DFT-PBEsol run on monoclinic Ge3 Si1 Sn2 (Cm, monoclinic) finished: volume = 26.0 Å^3/atom
HSE06@PBE run on Bi2 In1 Sb1 Se3 Te3, 2D form finished: calculated largest Eg near the Fermi energy = 1.151 eV, calculated occupied-unoccupied gap = 1.151 eV
r2SCAN+D3(BJ) run on hexagonal aluminium monosulfide (AlS) (P63mc, hexagonal), Br_S (site 1 of 4), 1/24 substitution finished: lattice parameter a = 3.555 Å, c-axis length = 31.82 Å, ⟨dNN⟩ (dopant site, 3-fold coordination) = 2.609 Å, ΔV/V (per-atom volumes) = 0.220 %
DFT (LDA) run on orthorhombic Mo1 Ti1 (Cmmm, orthorhombic), (1 0 0)-oriented surface, 14.3 Å thick film finished: work function φ = 3.29 eV